Q: What does DFT (PBEsol) give for a neutral Cl self-interstitial in tetragonal Fr₂TaSCl₅ [I4mm] (36-atom supercell, referenced to the pure elements) (remark: doubtful)?
A: The defect formation enthalpy ΔH_f is 1.75 eV.

Q: What does DFT (r2SCAN) give for H substituting for O in LaNiO3 [R-3c] (1 in 24)?
A: The a-axis lattice constant is 5.457 Å, the lattice constant c is 13.10 Å, the average bond length at the dopant site (2 nearest neighbors) is 1.806 Å and the relative change in volume per atom is -0.151 %.

Q: What does vdW-DF-cx give for a neutral Cu vacancy in Co4Cu [I4/mmm] (25-atom cell)?
A: The density of states within about 0.4 eV of the Fermi energy is 1.195 states/eV per atom, the spin polarization near the Fermi level is -66.45 %, the net spin magnetisation per cell is 32.36 μ_B and the maximum local spin moment is 1.652 μ_B.

Task: estimate the PET-OMat-S (machine-learned potential) result for a neutral Te vacancy (site 4 of 4) in Zr3SnTe8 [P63mc] (24-atom cell, from the pure elements).
Answer: defect formation enthalpy ΔH_f 1.34 eV

Task: estimate the TASK result for a Br substitutional on O in tetragonal magnesium aluminate [I4₁/amd] (substitution level 1/16).
Answer: calculated maximum gap around the Fermi energy 6.733 eV and calculated electronic gap between occupied and empty levels 0.000 eV

Q: What does DFT (PBEsol) give for monoclinic NbCr₂W₂ [Cm]?
A: The E_form is 0.07 eV/atom.

Q: What does rVV10 give for a sheet of Ga2SnI6 [R3] (1 layer)?
A: The ionization energy is 6.13 eV.

Task: estimate the r2SCAN+rVV10 result for D88 pentatitanium trisilicide.
Answer: density of states within about 0.4 eV of the Fermi energy 0.634 states/eV per atom

Task: estimate the DFT (r2SCAN) result for orthorhombic Cu₄Zn₂SiGeS₈ [Amm2].
Answer: effective mass of electrons 0.25 m_e

Task: estimate the DFT (r2SCAN) result for orthorhombic Ni₄Cu₂Ag₂In₃Sn [Imm2].
Answer: E_form 0.00 eV/atom

Q: What does PET-MAD-S 1.6 (machine-learned potential) give for a neutral Sb-on-Ge antisite in Ti5Ge2Sb [I4/mcm] (32-atom cell, from the pure elements)?
A: The defect formation enthalpy ΔH_f is 0.87 eV.

Q: What does HISS give for a (100) film of Fr2SnI4 (about 12 Å thick (on the ordered crystal's own axes), with Cl for the outermost I)?
A: The electron affinity (EA) is 2.76 eV.

Q: What does DFT (r2SCAN) give for Ge substituting for P in Rb4CdP2 [R-3m] (1 in 8)?
A: The a-axis lattice constant is 5.986 Å, the lattice constant c is 28.01 Å, the average distance from the dopant atom to the nearest neighboring atom is 2.533 Å and the relative change in volume per atom is 1.768 %.

Q: What does AM05 give for a (010)-oriented surface of monoclinic Rb₂TiBr₄I₂ [C2/m] (film 15.0 angstroms in thickness) (remark: doubtful: it includes the strain energy of another functional's geometry)?
A: The specific surface energy is 0.08 J/m².

Q: What does HSEsol give for orthorhombic CuNi₂Ag₃Al₂ [Pmm2]?
A: The calculated bandgap is 0.00 eV.

Experiment gives bulk PdTl2 (C16, I4/mcm) a band gap of 0 eV (a metal, no gap).
Q: What does PBEsol+DMFT give for the (101) surface of PdTl2 [I4/mcm] (4.4 Å film)?
A: The calculated bandgap is 0.00 eV.